Calculated properties

the (310) IrZr2 surface (I4/mcm) was studied in DFT-r2SCAN, where its surface energy per unit area equals 1.94 J/m².
Al3SbO7 (P-1) was studied in DFT-r2SCAN, where its formation enthalpy equals -2.72 eV/atom.